compound  case  method  remark  isotropic ⁹⁵Mo hyperfine coupling a [MHz]  axial ⁹⁵Mo hyperfine coupling b (A∥ = a + 2b) [MHz]
monoclinic HfO$_{2}$  Mo$_\text{Hf}$, charge 0, spin 1, about C1 symmetry, nucleus: Mo with 7 O at 2.01 to 2.19 Å, part of the defect and with the most spin  PBEsol on HSE06 geometries  transition-metal guests' couplings missed their lab check; the orbital term is left out, and may be large  62.7  -9.30